| crystal | space group | method | result |
|---|---|---|---|
| VNi6Pd | P4/mmm | r²SCAN + spin-orbit coupling | orbital moments (spins along c, Pd) 0.015 μB |
| TlMnGaF6 | P312 | r²SCAN + spin-orbit coupling | orbital moments (spins along c, Mn) 0.002 μB; orbital moments (spins along [1 −1 0], Mn) 0.002 μB |
| Pd9MnSc2 | P4/mmm, No. 123 | r²SCAN + spin-orbit coupling | orbital moments (spins along c, Sc) 0.003 μB; orbital moments (spins along c, Mn) 0.013 μB; orbital moments (spins along a, Sc) 0.002 μB; orbital moments (spins along a, Mn) 0.013 μB |
| CrNiK2Se4 | Fddd, No. 70 | r²SCAN + spin-orbit coupling | orbital moments (spins along b, Cr) 0.022 μB; orbital moments (spins along b, Se) 0.010 μB; orbital moments (spins along c, Cr) 0.025 μB; orbital moments (spins along c, Se) 0.010 μB |